We ran PBEsol ΔSCF on r2SCAN+rVV10 geometries on a surface In atom (bonded to 3 O, and to N of the adsorbate; 0.7 Å below the adsorbate-free surface's top heavy atom) beside intact adsorbed SiH3(NiPr2) on bare non-crystalline InGaZnO4 (coverage 0.86 per nm²) (remark: its lab check passed, but had no case like this; one small patch, and a learned potential made the glass; partly dissociated, with a bond stretched by over 18%; at best metastable, as a reacted form is lower; a bond of the surface opens) and found that its binding energy offset of the indium 3d5/2 photoemission peak from the substrate's own peak is 0.62 eV.
When an O atom (bonded to 1 Ga and 3 Zn; 3.97 Å from the defect) at interstitial H (charge -1; as H on metal; nearest metals In at 1.8 Å, Ga at 2.4 Å, Zn at 2.6 Å, Zn at 2.7 Å and Ga at 3.3 Å) in amorphous In-Ga-Zn oxide (In:Ga:Zn = 1:1:4) is calculated with r²SCAN (remark: such values missed their lab check; a learned potential made the glass; usually not the lowest form at this charge), the oxygen-17 quadrupolar coupling C_Q is -2.41 MHz and the electric field gradient asymmetry parameter is 0.76.
When the hcp Ru(0001) / Zr-terminated CuAl2-type Zr2Si(110) junction (listed from the bottom up, matched at 4:1 surface cells, strained by up to 1%, each crystal's close-packed rows turned from the last one's by 27°) is calculated with r²SCAN (remark: this method missed its lab check; an idealized interface), the Wad (Zr2Si on Ru) is 4.20 J/m².
When a C atom (in C2H7O2Si; bonded to 3 H and Si; one of 2 alike) of the adsorbed product of the step O-SiMe2(NMe2)* + H2O2 → O-SiMe2(OOH)* + HNMe2 (earlier: SiMe2(NMe2)2 binds at O-H and loses NMe2 as HNMe2) on hydroxylated α-cristobalite SiO2(101) (single silanols, 4.9 OH/nm²) (coverage 0.61 per nm²) is calculated with r2SCAN ΔSCF on r2SCAN+rVV10 geometries (remark: not checked against measurements; the product may have lower forms), the C 1s XPS chemical shift vs. C bonded to 3 H and one Si in gas-phase BDMADMS is 0.41 eV, the initial-state shift ΔE_init(C 1s) relative to C bonded to 3 H and Si in a free SiMe2(NMe2)2 molecule is 0.76 eV and the relaxation part of the C 1s BE shift with respect to C bonded to 3 H and one Si in gas-phase BDMADMS is -0.35 eV.
When the reaction O-H* + HfI4 → O-HfI3* + HI on amorphous WO3 with 4.1 OH per nm² (a model of tungsten's native oxide) (1.46 nm² cell) is calculated with r2SCAN+rVV10 (remark: this method missed its lab check on barriers; one patch of a glass that a learned potential made), the activation barrier from the adsorbed state is 0.64 eV and the ETS relative to the separated reactants is -0.63 eV.
When a single Ru adatom on monolayer h-BN is calculated with transition-state theory on HSE06//r2SCAN+rVV10 with r2SCAN+rVV10's prefactor (remark: the same calculation in r2SCAN+rVV10 missed its lab check on barriers), the jump rate per path along the easiest diffusion direction at 25 °C is 2.5e+07 s⁻¹, the jump rate per path along the easiest diffusion direction at 100 °C is 2.6e+08 s⁻¹, the jump rate per path along the easiest diffusion direction at 250 °C is 3.9e+09 s⁻¹ and the jump rate per path along the easiest diffusion direction at 400 °C is 1.7e+10 s⁻¹.
When the silicon-germanium pair (Si_i–Ge_Si) in Si (silicon) (charge -1, spin 1/2, about Cs symmetry, nucleus: Si with 3 Si at 2.29 to 2.47 Å and 1 Ge at 2.50 Å, part of the defect, 2.5 Å from the atom with the most spin) is calculated with DD-PBE0 on HSE06 geometries (remark: probably depends on the cell's size; sensitive to the k-mesh; the isotropic part lacks core polarization), the ²⁹Si isotropic hyperfine coupling constant is -7.86 MHz and the ²⁹Si dipolar hyperfine coupling T (A∥ = a_iso + 2T) is -13.2 MHz.
When the reaction Hf(NEtMe)4 → Hf(NEtMe)3* + NEtMe* (Hf(NEtMe)4 = tetrakis(ethylmethylamido)hafnium) on pristine Mo(110) (1.12 nm² cell) is calculated with RPBE//r2SCAN+rVV10 (remark: not checked against measurements), the reaction energy from the separated reactants to the adsorbed products, with the surface annealed is 0.56 eV.